tetragonal SrHfO3 (I4/mcm)
functional: PET-OMAD-S (machine-learned potential)
mean atomic volume: 13 Å³ per atom

In2AlN3 (P3m1), neutral Al-on-In antisite (site 1 of 2), 24-atom cell
functional: DFT-PBEsol
computed maximum bandgap in the neighbourhood of the Fermi energy: 0.474 eV
computed electronic gap between occupied and empty levels: 0.474 eV

YSc4N5 (Immm), Ti substituting for Sc (site 1 of 2), 12.5% Ti
functional: DFT (r2SCAN)
computed maximum bandgap in the neighbourhood of the Fermi energy: 0.276 eV
computed electronic gap between occupied and empty levels: 0.000 eV

hexagonal TiAs (P63/mmc, #194)
functional: DFT-PBEsol
mean atomic volume: 17 Å³ per atom

rhombohedral ordered Sn0.5Ge0.5 (R-3m, #166), P_Ge defect, doped with 25% phosphorus
functional: LAK
near-Fermi-level density of states (DOS, window half-width ≈ 0.4 eV): 0.187 states/eV per atom

tetragonal BN (I-4m2, #119), at a (001) biaxial strain of -2%
functional: PBE+D3
computed maximum bandgap in the neighbourhood of the Fermi energy: 4.319 eV
computed electronic gap between occupied and empty levels: 4.319 eV
measured: unstrained BN (adamantine): band gap = 6.5 eV (300 K)

monoclinic ordered Hf0.5Zr0.5O2 (Pc, #7), (010) slab, 15.9 Å thick
functional: RPBE
valence band maximum below the vacuum level: 7.1 eV

monoclinic MoSSe (Cm, #8), 2D sheet, 2-layer
functional: PBE+D3(BJ)
remark: doubtful
EA: 3.7 eV

trigonal CSi3 (P3m1, #156), Vac_C^× defect (site 2 of 2), -0.5% biaxial strain in the (0001) plane, 32-atom supercell
functional: DFT (r2SCAN)
remark: doubtful: a label or description may not fit the structure that was computed
near-Fermi-level density of states (DOS, window half-width ≈ 0.4 eV): 0.157 states/eV per atom

Li2CrF6 (P42/mnm), (100) surface, 4.6 Å film
functional: DFT-PBEsol
average distance from each atom to its closest neighbor: 1.750 Å
vertical distance between the film's topmost and bottommost nuclei: 4.324 Å
minimum atomic pair distance r_min: 1.702 Å

Na3As-type Rb3As (P63/mmc), (0001) surface, 21.8 Å film
functional: DFT (LDA)
remark: doubtful
near-Fermi-level density of states (DOS, window half-width ≈ 0.2 eV): 0.146 states/eV per atom

B2 LiHg
functional: RPBE
near-Fermi-level density of states (DOS, window half-width ≈ 0.4 eV): 0.316 states/eV per atom